Simulation summary

At the DFT-PBEsol level, a neutral vacancy on the S sublattice in a sheet of gallium(II) sulfide (GaS) (36-atom cell) shows a CBM depth below vacuum of 4.8 eV. At the hybrid DFT (HSE06) level, P on the O site in 3R-CuLaO₂ (1 in 16) shows a total spin magnetic moment of the cell of 1 Bohr magnetons and a maximum local spin moment of 0.206 Bohr magnetons.